Simulation summary

An O atom (bonded to 4 Zn at 1.93 to 2.03 Å) in amorphous Ga-Zn oxide (Ga:Zn = 1:2) (defect-free, quenched sample 5) was studied in HSE06 on r2SCAN geometries (remark: such values missed their lab check; a learned potential made the glass), where its ¹⁷O quadrupole coupling constant (C_Q) equals 1.85 MHz.
Within r²SCAN, an O atom (bonded to 1 In and 3 Zn at 1.92 to 2.18 Å) in amorphous In-Ga-Zn-O (In:Ga:Zn = 5:1:6) (melt-quench model no. 6, without defects) (remark: such values missed their lab check; a learned potential made the glass) is found to have a ¹⁷O quadrupole coupling constant (C_Q) of -1.73 MHz and an electric-field-gradient (EFG) asymmetry η of 0.57.
Within r²SCAN, an O atom (bonded to 1 Ga and 2 Zn; 3.79 Å from the defect) at interstitial H (charge -1; as H on metal; nearest metals Ga at 1.5 Å, Ga at 2.7 Å, Ga at 2.8 Å, Ga at 3.2 Å and Zn at 3.3 Å) in low-density amorphous InGaZnO₄ (5.53 g/cm³) (remark: such values missed their lab check; a learned potential made the glass; usually not the lowest form at this charge; includes a lasting rearrangement of the glass) is found to have a ¹⁷O quadrupole coupling constant (C_Q) of 5.19 MHz and an electric-field-gradient (EFG) asymmetry η of 0.17.
Within HSE06 on r2SCAN geometries, an O atom (bonded to 3 Ga and 1 Zn at 1.88 to 2.15 Å) in amorphous In-Ga-Zn oxide (In:Ga:Zn = 1:4:1) (defect-free, quenched sample 8) (remark: such values missed their lab check; a learned potential made the glass) is found to have a ¹⁷O quadrupole coupling constant (C_Q) of -3.95 MHz.
Within HSE06 on r2SCAN geometries, an O atom (bonded to 2 In, 1 Ga and 1 Zn; 3.82 Å from the defect) at interstitial H (charge +1; as a hydroxyl; nearest metals Zn at 2.4 Å, In at 2.5 Å, Zn at 2.7 Å, In at 2.7 Å and Ga at 3.0 Å) in amorphous In-Ga-Zn oxide (In:Ga:Zn = 2:1:3) (remark: such values missed their lab check; a learned potential made the glass; includes a lasting rearrangement of the glass) is found to have a ¹⁷O quadrupole coupling constant (C_Q) of 3.72 MHz.
Within LAK on r2SCAN geometries, an O atom (bonded to 4 In; 3.64 Å from the defect) at an O vacancy with one H 2.3 Å away (charge -1; as H on metal; the missing O was bonded to 4 In; the metals nearest to the vacant site are Ga at 1.6 Å, In at 2.2 Å, In at 2.3 Å, In at 2.6 Å and In at 3.7 Å) in a-In-Ga-O (cation ratio In:Ga = 3:1) (remark: such values missed their lab check; a learned potential made the glass; it may ionize in a larger cell; metals trap two of the electrons, and in HSE06 such forms are almost never as stable as charge +1) is found to have a ¹⁷O quadrupole coupling constant (C_Q) of 2.65 MHz.
Within r²SCAN, an O atom (bonded to 2 In and 1 Zn at 1.88 to 2.13 Å) in a-In-Zn-O (cation ratio In:Zn = 2:1) (melt-quench model no. 6, without defects) (remark: such values missed their lab check; a learned potential made the glass) is found to have a ¹⁷O quadrupole coupling constant (C_Q) of 5.71 MHz and an electric-field-gradient (EFG) asymmetry η of 0.60.
Within LAK on r2SCAN geometries, an O atom (bonded to 1 In and 3 Zn; 3.57 Å from the defect) at an O vacancy holding one H (charge -1; as H on metal; the missing O was bonded to 2 In and 1 Zn; nearest metals In at 1.7 Å, Zn at 1.8 Å, In at 2.6 Å, Zn at 2.8 Å and In at 3.0 Å) in a-In-Zn-O (cation ratio In:Zn = 1:5) (remark: such values missed their lab check; a learned potential made the glass; it may ionize in a larger cell; metals trap two of the electrons, and in HSE06 such forms are almost never as stable as charge +1) is found to have a ¹⁷O quadrupole coupling constant (C_Q) of -3.07 MHz.
An O atom (bonded to 3 In; 3.88 Å from the defect) at an O vacancy holding one H (charge -1; as H on metal; the missing O was bonded to 4 In; nearest metals In at 2.0 Å, In at 2.2 Å, In at 2.3 Å, In at 2.4 Å and Zn at 3.3 Å) in amorphous In-Zn oxide (In:Zn = 5:1) was studied in r²SCAN (remark: such values missed their lab check; a learned potential made the glass; it may ionize in a larger cell; metals trap two of the electrons, and in HSE06 such forms are almost never as stable as charge +1), where its ¹⁷O quadrupole coupling constant (C_Q) equals 5.16 MHz and its electric-field-gradient (EFG) asymmetry η equals 0.34.
An O atom (bonded to 2 In and 2 Zn; 2.54 Å from the defect) at an O vacancy (charge 0; the missing O was bonded to 2 In and 2 Zn; nearest metals Zn at 2.1 Å, Zn at 2.2 Å, In at 2.3 Å, In at 2.6 Å and Zn at 3.3 Å) in a-In-Zn-O (cation ratio In:Zn = 1:2) was studied in r²SCAN (remark: such values missed their lab check; a learned potential made the glass; the sign means little, as η is near 1), where its ¹⁷O quadrupole coupling constant (C_Q) equals 2.85 MHz and its electric-field-gradient (EFG) asymmetry η equals 0.97.
Within r²SCAN, an O atom (bonded to 2 In and 2 Zn; 3.05 Å from the defect) at an O vacancy holding one H (charge -1; as H on metal; the missing O was bonded to 1 In, 1 Ga and 2 Zn; nearest metals In at 1.7 Å, Zn at 2.1 Å, Zn at 2.2 Å, Ga at 2.6 Å and Ga at 3.5 Å) in amorphous In-Ga-Zn-O (In:Ga:Zn = 1:1:2) (remark: such values missed their lab check; a learned potential made the glass; metals trap two of the electrons, and in HSE06 such forms are almost never as stable as charge +1) is found to have a ¹⁷O quadrupole coupling constant (C_Q) of 1.67 MHz and an electric-field-gradient (EFG) asymmetry η of 0.89.
An O atom (bonded to 3 Ga; 2.57 Å from the defect) at an O vacancy holding one H (charge +1; as H on metal; the missing O was bonded to 3 Ga; nearest metals Ga at 1.8 Å, Ga at 2.0 Å, Ga at 2.1 Å, Ga at 3.1 Å and Ga at 3.6 Å) in a-In-Ga-O (cation ratio In:Ga = 1:5) was studied in r²SCAN (remark: such values missed their lab check; a learned potential made the glass), where its ¹⁷O quadrupole coupling constant (C_Q) equals 4.83 MHz and its electric-field-gradient (EFG) asymmetry η equals 0.14.
Within HSE06 on r2SCAN geometries, an O atom (bonded to 2 In and 1 Ga; 3.21 Å from the defect) at an O vacancy with one H 2.3 Å away (charge -1; as H on metal; the missing O was bonded to 3 In; the metals nearest to the vacant site are In at 1.5 Å, In at 1.9 Å, In at 2.3 Å, In at 3.1 Å and In at 3.5 Å) in amorphous In-Ga-Zn-O (In:Ga:Zn = 10:1:1) (remark: such values missed their lab check; a learned potential made the glass; it may ionize in a larger cell; metals trap two of the electrons, and in HSE06 such forms are almost never as stable as charge +1) is found to have a ¹⁷O quadrupole coupling constant (C_Q) of 4.84 MHz.
An O atom (bonded to 4 In; 2.34 Å from the defect) at interstitial H (charge -1; as a hydroxyl; nearest metals In at 2.6 Å, In at 2.7 Å, In at 2.8 Å, In at 2.8 Å and In at 2.9 Å) in amorphous In₂O₃ was studied in LAK on r2SCAN geometries (remark: such values missed their lab check; a learned potential made the glass; metals trap two of the electrons, and in HSE06 such forms are almost never as stable as charge +1; includes a lasting rearrangement of the glass), where its ¹⁷O quadrupole coupling constant (C_Q) equals 1.74 MHz.
Within HSE06 on r2SCAN geometries, an O atom (bonded to 1 In and 2 Ga; 2.79 Å from the defect) at interstitial H (charge -1; as H on metal; nearest metals Ga at 1.7 Å, In at 1.9 Å, Ga at 3.1 Å, Ga at 3.2 Å and In at 3.2 Å) in a-In-Ga-O (cation ratio In:Ga = 1:2) (remark: such values missed their lab check; a learned potential made the glass; usually not the lowest form at this charge; includes a lasting rearrangement of the glass) is found to have a ¹⁷O quadrupole coupling constant (C_Q) of 5.89 MHz.
Within r²SCAN, an O atom (bonded to 2 Ga and 1 Zn; 3.72 Å from the defect) at interstitial H (charge -1; as a hydroxyl; nearest metals Ga at 2.4 Å, Zn at 2.6 Å, Zn at 2.7 Å, Zn at 3.1 Å and Ga at 3.2 Å) in a-Ga-Zn-O (cation ratio Ga:Zn = 2:1) (remark: such values missed their lab check; a learned potential made the glass; metals trap two of the electrons) is found to have a ¹⁷O quadrupole coupling constant (C_Q) of 5.33 MHz and an electric-field-gradient (EFG) asymmetry η of 0.44.
Within r²SCAN, an O atom (bonded to 3 Ga at 1.83 to 1.97 Å) in a-Ga-Zn-O (cation ratio Ga:Zn = 5:1) (melt-quench model no. 7, without defects) (remark: such values missed their lab check; a learned potential made the glass) is found to have a ¹⁷O quadrupole coupling constant (C_Q) of 5.32 MHz and an electric-field-gradient (EFG) asymmetry η of 0.29.
An O atom (neighbours Ga at 1.94 Å (which has 4 O), Zn at 2.01 Å (4 O), Zn at 2.04 Å (4 O), Ga at 2.14 Å (4 O); 2.61 Å from the defect) at an O vacancy (charge 0; the missing O was bonded to 3 Ga; nearest metals Ga at 1.6 Å, Ga at 1.7 Å, Ga at 2.4 Å, Zn at 3.0 Å and Zn at 3.4 Å) in a-Ga-Zn-O (cation ratio Ga:Zn = 1:1) was studied in r²SCAN (remark: such values missed their lab check; a learned potential made the glass), where its ¹⁷O quadrupole coupling constant (C_Q) equals 1.51 MHz and its electric-field-gradient (EFG) asymmetry η equals 0.29.
Within r²SCAN, an O atom (bonded to 3 In and 1 Ga; to 2 In and 1 Ga without the defect; 3.69 Å from the defect) at interstitial H (charge +1; as a hydroxyl; nearest metals In at 2.3 Å, Ga at 2.4 Å, Ga at 2.7 Å, In at 3.0 Å and In at 3.2 Å) in a-In-Ga-O (cation ratio In:Ga = 2:1) (remark: such values missed their lab check; a learned potential made the glass) is found to have a ¹⁷O quadrupole coupling constant (C_Q) of 4.20 MHz and an electric-field-gradient (EFG) asymmetry η of 0.52.
An O atom (bonded to 2 In and 1 Ga; 3.08 Å from the defect) at interstitial H (charge +1; as a hydroxyl; nearest metals Ga at 2.5 Å, In at 2.6 Å, In at 2.7 Å, In at 2.8 Å and In at 2.8 Å) in amorphous In-Ga-Zn-O (In:Ga:Zn = 3:2:1) was studied in r²SCAN (remark: such values missed their lab check; a learned potential made the glass), where its ¹⁷O quadrupole coupling constant (C_Q) equals 4.71 MHz and its electric-field-gradient (EFG) asymmetry η equals 0.54.
Within HSE06 on r2SCAN geometries, an O atom (bonded to 1 Ga and 3 Zn at 1.91 to 2.08 Å) in amorphous In-Ga-Zn oxide (In:Ga:Zn = 2:1:2) (defect-free, quenched sample 7) (remark: such values missed their lab check; a learned potential made the glass) is found to have a ¹⁷O quadrupole coupling constant (C_Q) of -2.58 MHz.
An O atom (bonded to 2 Ga and 1 Zn; 2.81 Å from the defect) at interstitial H (charge +1; as a hydroxyl; nearest metals Ga at 2.3 Å, Ga at 2.4 Å, Zn at 2.5 Å, Zn at 2.9 Å and Ga at 3.1 Å) in amorphous In-Ga-Zn-O (In:Ga:Zn = 1:3:2) was studied in LAK on r2SCAN geometries (remark: such values missed their lab check; a learned potential made the glass; includes a lasting rearrangement of the glass), where its ¹⁷O quadrupole coupling constant (C_Q) equals 5.26 MHz.
An O atom (bonded to 1 Ga and 3 Zn at 1.82 to 2.10 Å) in a-Ga-Zn-O (cation ratio Ga:Zn = 1:5) (melt-quench model no. 5, without defects) was studied in r²SCAN (remark: such values missed their lab check; a learned potential made the glass), where its ¹⁷O quadrupole coupling constant (C_Q) equals 3.66 MHz and its electric-field-gradient (EFG) asymmetry η equals 0.32.
Within HSE06 on r2SCAN geometries, an O atom (bonded to 4 In; 3.30 Å from the defect) at an O vacancy holding one H (charge -1; as H on metal; the missing O was bonded to 2 In and 1 Ga; nearest metals In at 2.0 Å, Ga at 2.2 Å, In at 2.3 Å, In at 3.4 Å and Ga at 3.6 Å) in amorphous In-Ga-Zn-O (In:Ga:Zn = 3:1:1) (remark: such values missed their lab check; a learned potential made the glass; metals trap two of the electrons, and in HSE06 such forms are almost never as stable as charge +1) is found to have a ¹⁷O quadrupole coupling constant (C_Q) of -2.12 MHz.
An O atom (bonded to 2 In and 1 Ga at 1.86 to 2.18 Å) in a-In-Ga-O (cation ratio In:Ga = 1:1) (melt-quench model no. 7, without defects) was studied in r²SCAN (remark: such values missed their lab check; a learned potential made the glass), where its ¹⁷O quadrupole coupling constant (C_Q) equals 5.03 MHz and its electric-field-gradient (EFG) asymmetry η equals 0.48.
An O atom (bonded to 3 Ga; 3.10 Å from the defect) at an O vacancy (charge 0; the missing O was bonded to 3 Ga; nearest metals Ga at 1.6 Å, Ga at 1.8 Å, Ga at 2.1 Å, Ga at 3.1 Å and Ga at 3.3 Å) in amorphous Ga₂O₃ was studied in r²SCAN (remark: such values missed their lab check; a learned potential made the glass), where its ¹⁷O quadrupole coupling constant (C_Q) equals 4.37 MHz and its electric-field-gradient (EFG) asymmetry η equals 0.48.
An O atom (bonded to 1 In, 1 Ga and 2 Zn at 1.99 to 2.11 Å) in amorphous In-Ga-Zn-O (In:Ga:Zn = 1:3:6) (melt-quench model no. 6, without defects) was studied in HSE06 on r2SCAN geometries (remark: such values missed their lab check; a learned potential made the glass), where its ¹⁷O quadrupole coupling constant (C_Q) equals 2.58 MHz.
Within LAK on r2SCAN geometries, an O atom (bonded to 1 In, 2 Ga and 1 Zn; 2.58 Å from the defect) at an O vacancy (charge 0; the missing O was bonded to 2 In, 1 Ga and 1 Zn; nearest metals In at 1.9 Å, Ga at 2.2 Å, Zn at 2.4 Å, In at 2.8 Å and Ga at 3.5 Å) in amorphous In-Ga-Zn-O (In:Ga:Zn = 2:3:1) (remark: such values missed their lab check; a learned potential made the glass) is found to have a ¹⁷O quadrupole coupling constant (C_Q) of -1.71 MHz.
Within LAK on r2SCAN geometries, an O atom (bonded to 1 In, 1 Ga and 1 Zn; 2.88 Å from the defect) at interstitial H (charge -1; as a hydroxyl; nearest metals In at 2.4 Å, Ga at 2.5 Å, In at 2.5 Å, In at 2.6 Å and Zn at 2.7 Å) in amorphous In-Ga-Zn oxide (In:Ga:Zn = 4:1:1) (remark: such values missed their lab check; a learned potential made the glass; it may ionize in a larger cell; metals trap two of the electrons, and in HSE06 such forms are almost never as stable as charge +1; includes a lasting rearrangement of the glass) is found to have a ¹⁷O quadrupole coupling constant (C_Q) of 5.00 MHz.
An O atom (bonded to 1 In, 2 Ga and 1 Zn at 1.86 to 2.35 Å) in amorphous In-Ga-Zn-O (In:Ga:Zn = 1:2:1) (melt-quench model no. 8, without defects) was studied in r²SCAN (remark: such values missed their lab check; a learned potential made the glass), where its ¹⁷O quadrupole coupling constant (C_Q) equals 1.96 MHz and its electric-field-gradient (EFG) asymmetry η equals 0.76.